First-principles data

According to r²SCAN, a neutral vacancy on the O sublattice in HgZn3O4 (Pmn21, #31) has a ΔM_tot per vacancy of 0.00 μB.
At the r2SCANh level, BaSr7Cu16Si8Se32 (I222, #23) shows a V/N of 23.8 Å³ per atom.
According to r2SCANh, Mg2Ge2As3P (C2, #5) has a computed bandgap of 1.97 eV.
According to r2SCAN+rVV10, Ba2Mg15Al2(001) (C2/m, #12) has a specific surface energy of 0.77 J/m2.
At the r²SCAN level, Mg5GaSn (C2/m, #12) shows a V/N of 21.5 Å³ per atom.
According to DD-RSH-CAM with spin-orbit coupling, Ba3Zr2O7 (I4/mmm) has an offset of the lowest direct gap above the band gap calculated with DD-RSH-CAM of 0.21 eV.
According to RPBE, Ni3GaSn2 (P6/mmm, #191) (remark: −1.51 eV on another face) has a CO adsorption energy (RPBE) of -1.03 eV.
At the py-sc-fermi, on r2SCAN's energies with HSE06's band edges level, MgZnTe2 (P3m1, #156) shows a log10 valence-band hole density (cm⁻³, T = 300 K) of 11.6.
According to r2SCAN+rVV10, the (100) face of ZnAl2S4 (zinc aluminum sulfide) (I-4, #82) has an IP of 6.59 eV.
According to r²SCAN, MnCoAl (I4mm, #107) has a ΔEf of -0.36 eV atom⁻¹.
According to r²SCAN, Mg3Au2Zn(100) (Cmmm, #65) has a specific surface energy of 0.89 J/m2.
According to learned potential, on a structure that it relaxed and DFT didn't, Ti5C3As2(01-12) (R-3m, #166) has an E_ads of CO (MLIP energy and geometry, no DFT relaxation) of -0.70 eV.
According to r²SCAN, interstitial Cl in AlRuO4 (P21/c, #14) (remark: with the framework broken) has a binding energy (BE) of one additional Cl atom of -4.50 eV.
According to r²SCAN, Sr7In3O2 (I4/mmm, #139) has a ΔEf of -1.23 eV atom⁻¹.
At the r2SCAN+rVV10 level, Ga11WSe30 (P1, #1) (remark: the magnetic order is undecided) shows a net magnetic moment μ of 0.02 μB/atom.
At the r²SCAN level, interstitial Be in BaNiGe (Pnma, #62) (remark: with one Ni atom pushed out of its site, with the framework broken) shows a binding energy (BE) of one additional Be atom of -1.02 eV.
According to r²SCAN, LaMgGa3O7 (Cmm2, #35) has a mass density of 4.98 g/cm³, a decomposition energy (negative if stable) of 142 meV/atom and a cohesive energy (E_coh) of 5.33 eV atom⁻¹.
At the HSE level, La2Zn2O5 (Pnma, #62) shows a computed lowest direct bandgap of 3.40 eV.
At the r2SCAN+rVV10 level, AgZnInSe3 (C2221) shows a mass density of 5.65 g/cm³, a decomposition energy (negative if stable) of 15 meV/atom and a cohesive energy (E_coh) of 3.19 eV atom⁻¹.
At the HSE level, Ga5P3Te3 (Cc) shows a V/N of 24.9 Å³ per atom.
According to HSE, CaZrO3 (calcium zirconium trioxide) (R3c, #161) has a computed bandgap of 6.07 eV.
According to r2SCAN+rVV10, SrTl (Pm-3m) has an elongation of the Wulff polyhedron of 1, a particle flatness (Wulff model) of 1, an area fraction of the dominant facet family in the Wulff shape of 58 %, an area-weighted mean surface energy from the Wulff construction of 0.692 J/m2, a formation energy of a 5-nanometer particle of -0.352 eV atom⁻¹ and an equilibrium morphology sphericity of 0.96.
At the r²SCAN level, YTh3 (C2/m, #12) shows a ΔEf of 0.04 eV atom⁻¹.
According to r²SCAN, Nb2Mn3Ir(0001) (P63/mmc, #194) has a specific surface energy of 2.51 J/m2.
According to r2SCAN+U, AgV(SO4)2 (C2/m) has a mass density of 3.78 g/cm³ and a decomposition energy (negative if stable) of -1 meV/atom.
At the r2SCAN+rVV10 level, CuPt-ordered GaAlAs2(01-18) shows a specific surface energy of 0.92 J/m2.
According to r²SCAN, SrRhAl4Si2 (P4/mmm, #123) has a G-modulus of 59 GPa and a Young's modulus of 148 GPa.
At the r²SCAN level, the (111) surface of Ca2SnO4 (Pbam) shows an IP of 5.01 eV.
At the the study of doping limits (r2SCAN, against HSE06's band edges) level, beta-silver vanadium trioxide (Cm, #8) shows an n-type doping limit below the conduction band minimum of 0.79 eV.
According to r2SCAN+rVV10, scheelite erbium vanadate has a mass density of 6.86 g/cm³ and a decomposition energy (negative if stable) of 7 meV/atom.
According to HSE, chalcopyrite zinc tin diphosphide has a ΔEf of -0.26 eV atom⁻¹. In experiments on it, the formation enthalpy is -86.6 kJ/mol.
At the r²SCAN level, interstitial C in Hf7SiO16 (P1, #1) shows an effective volume of one added carbon atom of 21.1 Å³ and a change in total magnetic moment of the cell on adding one C atom of 0.00 μB.